Computed values

compound, space group, system, theory, result
Ca2SnSe2S, Imm2, -, rSCAN, electron band mass 0.16 mₑ
LaYPtPd, Amm2, -, HSE06, formation energy -1.17 eV/atom
WRu3Si4, R3, -, r2SCAN, volume 13.3 Å3/atom
NbW, Cmmm, at a pressure of 10 GPa, LAK, volume 16.8 Å3/atom